Simulation summary

gas-phase silylation reaction ScCl<sub>3</sub> + Si<sub>2</sub>Cl<sub>6</sub> → Sc(SiCl<sub>3</sub>)Cl<sub>2</sub> + SiCl<sub>4</sub>
functional: PW6B95-D3(BJ)//ωB97X-D3(BJ)
remark: not checked against measurements; the saddle lies below the separated products
activation enthalpy at 298 K relative to the separated reactants on the singlet surface: 49.6 kJ mol⁻¹